Q: What does DFT (PBEsol) give for rhombohedral Mg-Ta-Rh compound Mg3TaRh4 in R-3m?
A: The elastic tensor component C33 is 286.1 GPa, the elastic tensor component C44 is 72.17 GPa, the Voigt-Reuss-Hill Poisson ratio ν_VRH is 0.284, the longitudinal sound speed in the polycrystalline material is 5.341 km s⁻¹, the polycrystalline transverse sound velocity is 2.933 km s⁻¹ and the Debye temperature (elastic) is 396.2 K.

Task: estimate the DFT (LDA) result for MgAs2 in I4122.
Answer: calculated energy gap 0.72 eV

Task: estimate the DFT (PBEsol) result for monoclinic cesium gallium selenide (CsGaSe2) in C2/c (at a pressure of 1 GPa) (remark: without LO-TO splitting).
Answer: highest optical phonon frequency at Γ 287 1/cm

Task: estimate the DFT (r2SCAN) result for hexagonal magnesium boron nitride in P63/m (at a pressure of 3 GPa).
Answer: lowest ω_opt(Γ) (< 0 if imaginary) 248.6 1/cm, lattice thermal conductivity at 300 K, averaged over x, y and z 17.83 W/m-K, lattice thermal conductivity perpendicular to the c axis at 300 K 17.65 W/m-K, c-axis component of the lattice thermal conductivity tensor at 300 K 18.18 W/m-K and mean κ_lat of the monoisotopic crystal at T = 300 K 18.46 W/m-K

Task: estimate the HISS result for Sr4CoCuAg2N2 in I4/mmm (remark: without LO-TO splitting).
Answer: highest optical phonon frequency at Γ 668 1/cm

Q: What does DFT (r2SCAN) give for rhombohedral Ca4N2ClI in R-3m ((11-20) in-plane biaxial strain of +1.2%) (remark: without LO-TO splitting)?
A: The highest optical phonon frequency at Γ is 487 1/cm.

Task: estimate the r2SCAN+SOC result for monoclinic Zn2Sn2P3Sb in C2.
Answer: electron band mass 0.07 mₑ

Task: estimate the DFT (r2SCAN) result for tetragonal KTlH2Br4 in I422.
Answer: static dielectric constant ε0 15.0

Q: What does hybrid DFT (HSE06) give for trigonal HfNb3C2P2 in P3m1?
A: The calculated energy gap is 0.00 eV.

Q: What does DFT (PBEsol) give for CsRbCa2As2 in P4mm?
A: The hole conductivity effective mass (directional harmonic mean) is 0.795 mₑ, the arithmetic mean of the Voigt and Reuss shear moduli is 11.06 GPa, the Young's modulus E in the Hill approximation is 28.49 GPa, the elastic tensor component C11 is 46.33 GPa and the elastic tensor component C12 is 6.29 GPa.

Task: estimate the CAM-B3LYP result for hexagonal bismuth copper oxide (BiCuO2) in P63/mmc.
Answer: absorption edge at α = 10 μm⁻¹ 6.724 eV, R(589 nm) 11.14 %, index of refraction n for 589 nm light 2.002, k (589 nm) 0.000, index of refraction n for 193 nm light 2.620 and k (193 nm) 0.077

Q: What does MACE-MPA-0 (machine-learned potential) give for rhombohedral potassium sodium bismuth bromide (KNa2BiBr6) in R3 ((0001) in-plane biaxial strain of +1.6%)?
A: The lowest ω_opt(Γ) (< 0 if imaginary) is 40.75 1/cm.

Task: estimate the DFT (r2SCAN) result for orthorhombic strontium hafnate in Cmcm (ε_biax = +2% in the (001) plane, all other strains zero).
Answer: energy difference ΔE with respect to the unstrained lattice 12.94 meV per atom and average in-plane normal stress (+ tensile, − compressive) 7.282 GPa

Q: What does hybrid DFT (HSE06) give for orthorhombic Ba6ZrSe5O3 in Fmm2?
A: The calculated minimum direct energy gap is 2.813 eV and the hole conductivity effective mass (directional harmonic mean) is 1.409 mₑ.

Q: What does DFT (r2SCAN) give for SbNbO4 in I41/a?
A: The ε∞ (isotropic average) is 7.128, the orientationally averaged refractive index in the long-wavelength limit is 2.670 and the double refraction (ne − no) is -0.249.
Experiment gives SbNbO4 (stibiocolumbite, Pna21) a refractive index of 2.419 (single crystal, at 589 nm, middle principal value).

Q: What does DFT (PBEsol) give for cubic Ti-Mo-Al compound TiMo2Al in F-43m (remark: without LO-TO splitting)?
A: The highest optical phonon frequency at Γ is 340 1/cm.

Q: What does hybrid DFT (HSE06) give for cubic Ba4Te3O in Pm-3m?
A: The elastic tensor component C44 is 14.27 GPa, the Voigt-Reuss-Hill Poisson ratio ν_VRH is 0.250, the longitudinal sound speed in the polycrystalline material is 3.470 km s⁻¹, the polycrystalline transverse sound velocity is 2.003 km s⁻¹ and the Debye temperature (elastic) is 194.3 K.

Q: What does MACE-MPA-0 (machine-learned potential) give for OsInO4 in P21/c?
A: The E_form is -1.36 eV per atom.

Task: estimate the DFT (PBEsol) result for D022 VAl3 in I4/mmm (+0.8% uniaxial strain along [100]) (remark: without LO-TO splitting).
Answer: highest optical phonon frequency at Γ 388 1/cm

Task: estimate the DFT (r2SCAN) result for tetragonal BeLiAgGeS4 in I-4.
Answer: calculated minimum direct energy gap 1.675 eV

Q: What does DFT (r2SCAN) give for tetragonal silver cadmium aluminum telluride (AgCd2AlTe4) in I-42m (at a pressure of 3 GPa)?
A: The lowest ω_opt(Γ) (< 0 if imaginary) is 24.29 1/cm, the ε∞ (isotropic average) is 7.512 and the orientationally averaged refractive index in the long-wavelength limit is 2.741.

Task: estimate the PET-MAD-S 1.6 (machine-learned potential) result for CaAu3Ga2 in Cmmm.
Answer: highest Gamma-point phonon wavenumber of the calculated cell 231.6 1/cm

Q: What does DFT (r2SCAN) give for orthorhombic calcium mercury fluoride (Ca2HgF6) in Immm?
A: The longest F–neighbour distance in the first coordination sphere is 2.820 Å.

Q: What does DFT (r2SCAN) give for hexagonal cesium iridium sulfide (CsIrS2) in P63/mmc?
A: The E_form is -0.81 eV per atom.

Task: estimate the DFT (PBEsol) result for Zn2Sc2Zr in I4/mmm.
Answer: calculated energy gap 0.00 eV

Task: estimate the AM05 result for cubic Ti-Pd-Ni-Ga compound TiPdNiGa in F-43m.
Answer: near-Fermi-level density of states (DOS, window half-width ≈ 0.2 eV) 0.829 states/eV per atom and ⟨vF⟩ 2.781 10⁵ m/s

Task: estimate the BLYP result for RbAgCaH4 in I4mm.
Answer: E_form -0.16 eV per atom

Q: What does DFT (r2SCAN) give for PbHg3Te4 in P-43m (remark: without LO-TO splitting)?
A: The highest optical phonon frequency at Γ is 117 1/cm.

Task: estimate the SCAN+rVV10 result for hexagonal lanthanum nitride in P63/mmc.
Answer: calculated energy gap 0.57 eV

Task: estimate the SG4 result for LiAgGa2S4 in I-4.
Answer: ε∞ (isotropic average) 5.947, orientationally averaged refractive index in the long-wavelength limit 2.439 and double refraction (ne − no) -0.001

Q: What does HSE06+D3(BJ) give for trigonal Pt5Se6Te4 in P3m1?
A: The volume per atom is 20.5 Å^3/atom.

Task: estimate the hybrid DFT (HSE06) result for tetragonal zirconium niobium antimonide (ZrNbSb) in I4/mmm.
Answer: near-Fermi-level density of states (DOS, window half-width ≈ 0.2 eV) 0.457 states/eV per atom